DFT results

Tl2NiCl5 in I4mm was studied in MACE-MPA-0 (machine-learned potential), where its E_f equals -0.88 eV atom⁻¹.
Within r²SCAN+rVV10, the lead hydride PbH4 in #15 is found to have a cell volume per atom of 14.7 Å³/atom.
Within AM05, the Cu-Sn compound Cu3Sn in #139 is found to have an E_f of 0.04 eV atom⁻¹. Experiment gives Cu3Sn (ε) a formation enthalpy of -30 kJ/mol.
Within SevenNet-0 (machine-learned potential), the tin lead silicide Sn5Pb4Si in #8 is found to have a frequency of the lowest Γ-point optical mode (negative values denote imaginary frequencies) of 16.62 cm⁻¹.